Computed values

- m-ZrO2, Nb(Zr)-Va(O) complex, charge 0, spin 1/2, on the O site with 4 Zr at a mean 2.21 Å, about C1 symmetry, nucleus: Zr with 7 O at 2.05 to 2.28 Å, 3.41 Å from the atom with the most spin: HSE06 (remark: not checked against measurements) quadrupole coupling eQVzz/h of ⁹¹Zr -23.6 MHz, field-gradient asymmetry η 0.28